First-principles data

1. marcasite FeTe$_{2}$(001) surface (Pnnm), 5.8 Å thick film: GGA-PBEsol (remark: doubtful: it includes the strain energy of another functional's geometry) surface energy 1.18 J/m2
2. MgO$_{3}$Ti(001) surface (C2/m), 5.9 Å thick film: rigid-ion Morse (force field) surface energy 1.06 J/m2